Calculated properties

Crystal & System & Functional & Remark & Isotropic hyperfine coupling to arsenic-75 [MHz] & ⁷⁵As anisotropic hyperfine constant b (A∥ = a + 2b) [MHz] \\
\hline
zinc-blende GaAs & $\mathrm{O_{As}}$-$\mathrm{H_{i}}$ associate, charge +1, spin 1/2, about Cs symmetry, nucleus: As with 4 Ga at 2.43 to 2.45 Å, 2.43 Å from the atom with the most spin, mean of 2 alike & PBEsol on HSE06 geometries & this charge is never the stable one; the isotropic part lacks core polarization; in a test radical the isotropic part was over 25% off the all-electron value & 26.4 & 15.7 \\